DFT-HSE06 gives orthorhombic PtNiNb (Pma2, No. 28) (constrained to the NbCuNi lattice) a computed bandgap energy of 0.0 eV.

vdW-DF-C09 gives IFCl2 (P-1) a computed bandgap energy of 1.2 eV.

DFT-HSE06 gives ZrFe2Sb (P63/mmc) (remark: not the ground state) a computed bandgap energy of 0.0 eV.

evGW0@PBEsol gives orthorhombic SnLi₈GeO₈ (Amm2, No. 38) a computed bandgap energy of 6.1 eV.

GW (G₀W₀@PBE) predicts that tetragonal Pb₂TiCaO₆ (P4mm, No. 99) has a computed bandgap energy of 1.4 eV.

HSE06+D3(BJ) predicts that HfSnS3Se (Pm) has a computed bandgap energy of 0.6 eV.

LDA+U predicts that triclinic SnHfLi₄Na₄O₈ (P1̄, No. 2) has a computed bandgap energy of 2.5 eV.

DFT-r2SCAN gives In3P2As (I-4m2) a computed bandgap energy of 0.7 eV.

M06-HF predicts that triclinic C₁₈H₁₀F₃NO₆S₄ (P1̄, No. 2) (at a pressure of 2 GPa) has a computed bandgap energy of 6.7 eV.

DFT-HSE06 predicts that chalcopyrite MgGeAs₂ (at a pressure of 2 GPa) has a computed bandgap energy of 1.7 eV.

rev-vdW-DF2 gives monoclinic InPS (C2/m, No. 12) a computed bandgap energy of 0.8 eV.

HSE06+D3 predicts that nitronium nitrate (N₂O₅) (P6₃/mmc, No. 194) (at a pressure of 1 GPa) has a computed bandgap energy of 3.0 eV.